Computed values

SiO2 on Si3N4 (model 2), Si atom (bonded to 4 N at 1.69 to 1.78 Å; 6.4 Å into the amorphous Si3N4 from the interface) in a stack by HSE06 ΔSCF (remark: atoms' shifts narrowly missed their lab check; one small model of the interface; the frozen core made Si's shifts 12% too large in test molecules) => silicon 2p binding energy minus its average over the interior of the amorphous Si3N4 layer 0.28 eV
SiO2 on the polar faces of 4H-SiC (model 3), Si atom (bonded to 4 O at 1.59 to 1.62 Å; 4.3 Å into the amorphous SiO2 from the interface at the Si face (0001) of 4H-SiC) in a stack by PBEsol ΔSCF on HSE06 geometries (remark: atoms' shifts narrowly missed their lab check; one small model of the interface; the frozen core made Si's shifts 12% too large in test molecules; includes this model's interface dipole) => ΔBE(Si 2p) vs. the 4H-SiC interior mean 2.49 eV, Si 2p binding energy shift due to initial-state effects, relative to the average inside the 4H-SiC 0.93 eV, Si 2p final-state shift vs. the mean BE inside the 4H-SiC 1.56 eV